Within PBEsol, hafnium zirconium sulfide (HfZr3S8) (space group P-43m, no. 215) is found to have a lowest optical phonon at the zone centre (negative if imaginary) of 23.44 cm⁻¹.

GeS8SiSn2 (space group Cmm2, no. 35) was studied in MACE-MPA-0 (machine-learned potential), where its lowest optical phonon at the zone centre (negative if imaginary) equals -227.4 cm⁻¹.

Within PET-MAD-S 1.6+D3(BJ) (machine-learned potential), CdMoO6Te (space group P-421m, no. 113) (-1% biaxial strain in the (001) plane) is found to have a lowest optical phonon at the zone centre (negative if imaginary) of 40.30 cm⁻¹.

Within PBEsol, niobium hemicarbide (space group R-3m, no. 166) is found to have a lowest optical phonon at the zone centre (negative if imaginary) of 186.9 cm⁻¹.

yttrium scandium gallium nitride (YSc2GaN4) (space group I4/mmm, no. 139) was studied in PBEsol, where its lowest optical phonon at the zone centre (negative if imaginary) equals -150.4 cm⁻¹.

Within Tersoff (force field), GeSi (space group Pmma, no. 51) (+1.2% biaxial strain in the (100) plane) is found to have a lowest optical phonon at the zone centre (negative if imaginary) of 179.8 cm⁻¹.

Within LDA, an atomically thin sheet of carbon (-1.2% biaxial strain in its plane) is found to have a lowest optical phonon at the zone centre (negative if imaginary) of 828.9 cm⁻¹.

CdSeTeZn (space group R3m, no. 160) (+2.4% biaxial strain in the (10-10) plane) was studied in Stillinger-Weber (force field), where its lowest optical phonon at the zone centre (negative if imaginary) equals 67.52 cm⁻¹.

elemental phosphorus (space group Cmce, no. 64) (+0.8% biaxial strain in the (010) plane) was studied in PBE+D4, where its lowest optical phonon at the zone centre (negative if imaginary) equals 94.57 cm⁻¹.

wurtzite boron monophosphide (at 10 GPa) was studied in GFN1-xTB (tight binding), where its lowest optical phonon at the zone centre (negative if imaginary) equals 185.8 cm⁻¹.

PbSiO3 (space group Pm-3m) (on the lattice of PbGeO3) was studied in PBE, where its lowest optical phonon at the zone centre (negative if imaginary) equals -257.9 cm⁻¹.

Fe3NiP4 (space group Cm) was studied in MACE-MPA-0 (machine-learned potential), where its lowest optical phonon at the zone centre (negative if imaginary) equals -104.2 cm⁻¹.

AlAsBiP (space group P3m1, no. 156) was studied in PBEsol, where its lowest optical phonon at the zone centre (negative if imaginary) equals 32.87 cm⁻¹.

2H-indium monoarsenide (-1% biaxial strain in the (0001) plane) was studied in PBEsol, where its lowest optical phonon at the zone centre (negative if imaginary) equals 36.58 cm⁻¹.

Within PBEsol, AsBaO2Ta (space group P4/mmm, no. 123) is found to have a lowest optical phonon at the zone centre (negative if imaginary) of -199.8 cm⁻¹.

W3MoO12 (space group Pmm2) was studied in PET-OMAD-S (machine-learned potential), where its lowest optical phonon at the zone centre (negative if imaginary) equals -134.2 cm⁻¹.